r2SCAN predicts that trigonal LiAcFeH<sub>6</sub> (P3m1) (remark: doubtful) has a directionally averaged hole effective mass (harmonic mean) of 7.096 m_e.
HSE06+D3 predicts that monoclinic AsS<sub>2</sub> (C2/m) (+2% uniaxial strain parallel to [010]) has an average volume per atom of 23.7 A^3/atom.